DFT results

formula, symmetry, case, method, atomic volume [Å3/atom]
Sr4GeTeI2, P2/m, -3% axial strain in the [100] direction, rev-vdW-DF2, 37.9